DFT results

- TiRu in Pm3̄m, cubic, Cd dissolved, chemical potentials bounded by the elemental phases or spontaneous vacancy formation, competing compounds not considered: PBEsol on r2SCAN geometries (remark: the same calculation in r2SCAN missed its lab check; this route is in doubt) equilibrium activation energy of diffusion by Ru vacancies, from its most stable site (Ru-rich) 8.63 eV, equilibrium activation energy of diffusion by Ru vacancies, from its most stable site (Ti-rich) 5.11 eV